Calculated properties

With PET-OMat-S (machine-learned potential), we obtain for tetragonal Ag₄SnIn (space group P4/mmm, #123) a single-crystal elastic constant C11 of 68.07 GPa, a single-crystal elastic constant C12 of 71.05 GPa, a single-crystal elastic constant C13 of 58.08 GPa, a single-crystal elastic constant C33 of 119.8 GPa and a single-crystal elastic constant C44 of 27.42 GPa.
Calculations on K2GeCl6 (space group I4/m) (+3% shear strain between [100] and [001]) with PET-MAD-S 1.6 (machine-learned potential) yield an E_strained − E_unstrained of 0.788 meV/atom and a shear component of the stress tensor of 0.352 GPa.
Calculations on monoclinic InGa₄N₄Sb (space group Cm, #8) with PET-OMAD-S (machine-learned potential) yield a bulk modulus B_0 of 122 GPa.
With DFT-PBEsol, we obtain for AuGe (space group P63/mmc) an atomic volume of 19.3 A^3/atom.
Calculations on hexagonal Au₅Ag (space group P-62m, #189) with DFT-PBEsol yield an electron-phonon resistivity at 300 K of 3.3 μΩ·cm.
With HSE12, we obtain for NaClF2 (space group P63/mmc) a calculated energy band gap of 4.77 eV.
Calculations on rhombohedral CdAlSbS (space group R3m, #160) with DFT-r2SCAN yield an atomic volume of 27.3 A^3/atom.
With DFT-HSE06, we obtain for orthorhombic Al₄AsBi₃ (space group Pmm2, #25) a calculated energy band gap of 0.45 eV.
With HLE17, we obtain for rhombohedral KIrSe₂ (space group R-3m, #166) a calculated energy band gap of 1.34 eV.
With DFT-PBEsol, we obtain for orthorhombic GeSi₇ (space group Pmm2, #25) a lowest q = 0 optical phonon frequency ν_opt (minus sign if imaginary) of 106.5 cm^-1, a lattice thermal conductivity at room temperature, averaged over x, y and z of 51.30 W/(m K) and an isotopically pure lattice thermal conductivity κ_pure at room temperature, averaged over x, y and z of 55.62 W/(m K).
Calculations on cubic Ta₆GaSb (space group Pm-3, #200) with PET-OMat-S (machine-learned potential) yield an atomic volume of 18.2 A^3/atom.
With DFT-r2SCAN, we obtain for orthorhombic Gd₂MnCo₂ (space group Immm, #71) (remark: not the ground state) a heat of formation of 0.04 eV atom⁻¹.
With GFN1-xTB (tight binding), we obtain for monoclinic GaAlP₂ (space group P2₁/m, #11) an atomic volume of 23.1 A^3/atom.
With DFT-r2SCAN, we obtain for Cs2KAlCl6 (space group Fm-3m) (remark: without LO-TO splitting) a top zone-centre optical mode of 337 cm^-1.
With rVV10, we obtain for WOCl3 (space group Cmcm) a N(E) within ~0.4 eV of E_F of 0.589 states/eV per atom and an ω_max(Γ) of the simulation cell of 712.2 cm^-1.
With MACE-MPA-0 (machine-learned potential), we obtain for cubic TiNbCr₄ (space group F-43m, #216) an atomic volume of 13.8 A^3/atom.